Task: estimate the MACE-MPA-0 (machine-learned potential) result for SnPb4Se3Te2 (space group No. 160).
Answer: Hill shear modulus 20.88 GPa, polycrystalline Young's modulus (Hill) 53.62 GPa, elastic stiffness constant C11 68.77 GPa, elastic stiffness constant C12 24.31 GPa, elastic stiffness constant C13 32.49 GPa and elastic stiffness constant C33 56.19 GPa